First-principles data

We ran HISS on an atomically thin sheet of PbSnSe$_{2}$ (remark: doubtful) and found that its electron affinity is 5.2 eV.
We ran r²SCAN+D3(BJ) on a sheet of Te2Se (remark: doubtful) and found that its electron affinity is 4.9 eV.